Crystal	System	Functional	Remark	Energy of the same dissociation (from the separated reactants to its lowest product found, which may be bonded otherwise than in the equation) [eV]
p(2×2) buckled-dimer reconstruction of clean Ge(100)	etch step Br2(g) → 2 Br (each on 1 Ge) (Br2 breaking its Br-Br bond), supercell cross-section 1.28 nm²	HSE06-D3(BJ)//r2SCAN+rVV10	not checked against measurements	-4.08
uncovered monoclinic HfO₂ (001)	etch step *HfF2 + HF(g) → *HfF2-F + H (on 1 O), where F is shared with Hf (HF splitting its H-F bond; once the site has reacted with 2 HF), 1.06 nm^2 surface supercell	rev-vdW-DF2//r2SCAN+rVV10	not checked against measurements; other bonds change too; the surface is metastable, as it has a lower form	-1.40
hydroxylated hexagonal La2O3(0001), with 10.0 OH per nm²	etch step HBr(g) → Br (on 2 La) + H (on 1 OH) (HBr splitting its H-Br bond, starting over La and O), supercell cross-section 1.20 nm²	r2SCAN+rVV10	not checked against measurements; other bonds change too; the surface has many forms, and lower ones may exist; the surface is metastable, as it has a lower form	-2.35
bare (110) facet of InAs	etch step *InCl + Cl2(g) → *InCl-Cl + Cl (on 1 As), where Cl is shared with In (Cl2 splitting its Cl-Cl bond; once the site has reacted with 1 Cl2), 1.57 nm^2 surface supercell	RPBE//r2SCAN+rVV10	not checked against measurements; other bonds change too	-1.72
amorphous Al₂O₃ (bare surface)	etch step *AlBr + HBr(g) → *AlBr-Br + H (on 1 Br) (HBr splitting its H-Br bond; once the site has reacted with 1 HBr), one Al whose initial neighbour distances are O 1.71, O 1.79, O 1.82, Br 2.27 Å, in a 1.11 nm² cell	HSE06-D3(BJ)//r2SCAN+rVV10	not checked against measurements; one patch of a glass that a learned potential made; other bonds change too	-0.42